DFT results

Compound  Symmetry  Case  Theory  Remark  Result
RuAl  Pm-3m  randomly placed Al vacancies, 2.8 per 100 lattice sites, or 6% of the Al sites, begun with parallel moments  GGA-PBEsol  relaxed without spin  shortest Al–Al distance 2.84 Å; smallest separation between any aluminum atom and its nearest ruthenium neighbour 2.49 Å; shortest Ru–Ru distance 2.41 Å
Al3 Ni5  Cmmm  randomly distributed Al vacancies, 17% of Al sites or 6.2 defects per 100 total sites, initial magnetic moments parallel  GGA-PBEsol  -  shortest Al–Al distance 2.67 Å; smallest separation between any aluminum atom and its nearest nickel neighbour 2.29 Å; shortest Ni–Ni distance 2.31 Å